According to r2SCAN, Rb10Pt9S14 in R3m has a heat of formation of -0.89 eV per atom.
According to HSE06, ordered Hg0.25Cd0.5Zn0.25Sb in P21 has a heat of formation of -0.07 eV per atom.
At the r2SCAN level, Hf3S4 in Cmmm shows a heat of formation of -1.66 eV per atom.
At the r2SCAN level, Li2Cd3Cl8 in C2/m shows a heat of formation of -1.58 eV per atom.